Simulation summary

Ir2AuZn3 (space group Cmmm, orthorhombic), neutral iridium-site vacancy (V_Ir), 24-site supercell, all Δμ = 0 relative to the elemental phases; r2SCAN+SOC (remark: doubtful: it includes the strain energy of another functional's geometry); defect formation energy: 0.6 eV
Hg3Zn2Te5 (space group C2, monoclinic); DFT (r2SCAN); E_form: -0.3 eV per atom
Ru12AlGa2 (space group I4/m, tetragonal); DFT (r2SCAN); density: 11.14 g cm⁻³; mean nearest-neighbor separation: 2.644 Å; a-axis length: 6.024 Å; c lattice constant: 11.33 Å; average distance from Ga to its 12 nearest neighbors: 2.700 Å; average distance from Al to its 12 nearest neighbors: 2.686 Å
MoPt3 (space group I4/mmm, tetragonal), (100) face, 3.9 Å thin film; DFT-PBEsol; surface energy σ: 2.6 J m⁻²
Ni3Sn2 (space group R-3m, rhombohedral), (10-11) face, 8.8 Å thin film; DFT-PBEsol; D(E) averaged from about 0.2 eV below to about 0.2 eV above EF: 0.741 states/eV per atom
Ga2SeS (space group Cm, monoclinic); DFT (LDA); cell volume per atom: 22 Å³/atom
Na2HgSe2 (space group I4/mmm); TM; computed maximum gap around the Fermi energy: 1.215 eV; computed E_gap (HOMO-LUMO): 1.215 eV
WPt2 (space group Immm); hybrid DFT (HSE06) (remark: doubtful: it includes the strain energy of another functional's geometry); E_form: -0.4 eV per atom
SnGe3 (space group R-3m, rhombohedral), tin-site aluminum (Al_Sn), on 1 of 8 sublattice sites; MACE-MPA-0 (machine-learned potential); substitution energy E_sub: -0.1 eV
NaLaTiO4 (space group P4/nmm), (100) surface, 7.5 Å film; HSE12s; electron affinity: 1.2 eV
Pt5AgSi (space group P4/mmm, tetragonal), silicon-site aluminum (Al_Si), on 1 of 4 sublattice sites; hybrid DFT (HSE06) (remark: doubtful: it includes the strain energy of another functional's geometry); substitution energy E_sub: 0.4 eV
Cu2InAlS2Se2 (space group P1, triclinic), indium-site titanium (Ti_In), on 1 of 4 sublattice sites; vdW-DF-C09; total spin magnetic moment of the cell: 1 Bohr magnetons; max. atomic spin moment ms: 0.988 Bohr magnetons
SnGe5Si8 (space group R3m, rhombohedral), neutral interstitial hydrogen atom (H_i), 42 atoms/cell; GFN1-xTB (tight binding); D(E) averaged from about 0.4 eV below to about 0.4 eV above EF: 0.162 states/eV per atom
Au3Cu (space group P6_3/mmc, hexagonal), (0001) face, 11.7 Å thin film; hybrid DFT (HSE06); computed band gap Eg: 0.0 eV [experiment: bulk Au3Cu (ordered L1_2, Pm-3m): band gap = 0 eV (metallic, no gap)]
Ag2RhAu (space group Cmmm, orthorhombic); PBEsol+DMFT; computed band gap Eg: 0.0 eV
NaH4AsO5 (space group P2_1/m, monoclinic), oxygen-site nitrogen (N_O) (next to 1 As and 3 H), with 5% nitrogen; r2SCAN+SOC (remark: doubtful: the cells may differ in a second way, such as a distortion that only some of them made, so their differences needn't come from the stated change); max. atomic spin moment ms: 0.489 Bohr magnetons